Simulation summary

## a free-standing (011) film of 8 cation layers cut from polar orthorhombic (Pca21) Hf0.5Zr0.5O2, polar axis c, Hf and Zr in alternate planes, with 3 H2O taken up on each face and 1 × (H⁺ taken off on the positive face and H⁺ added on the negative face) per 37 Å² cell
r²SCAN+rVV10 results
remark: not checked against measurements
mean cation Bader charge in cation layer 1 (counted from the polarization's positive face): 2.67 e
mean cation Bader charge in cation layer 2 (counted from the polarization's positive face): 2.68 e
mean cation Bader charge in cation layer 3 (counted from the polarization's positive face): 2.67 e
mean cation Bader charge in cation layer 4 (counted from the polarization's positive face): 2.67 e
mean cation Bader charge in cation layer 5 (counted from the polarization's positive face): 2.67 e
mean cation Bader charge in cation layer 6 (counted from the polarization's positive face): 2.67 e

## unsupported (110) nanosheet comprising 4 cationic layers of orthorhombic Pca21-HfO₂, polar axis ∥ c, adsorbate-free
r²SCAN+rVV10 results
remark: not checked against measurements
mean cation Bader charge in cation layer 1 (counted from the surface, mean of both faces): 2.57 e
mean cation Bader charge in cation layer 2 (counted from the surface, mean of both faces): 2.64 e

## substrate-free ZrO₂ film 6 cation layers thick, cut parallel to the (110) plane of the tetragonal P42/nmc crystal, top and bottom surfaces each with 2 HF added per 26 Å², Miller indices of the 3.6 × 3.6 × 5.2 Å cell
r²SCAN+rVV10 results
remark: not checked against measurements
mean cation Bader charge in cation layer 1 (counted from the surface, mean of both faces): 2.75 e
mean cation Bader charge in cation layer 2 (counted from the surface, mean of both faces): 2.68 e
mean cation Bader charge in cation layer 3 (counted from the surface, mean of both faces): 2.69 e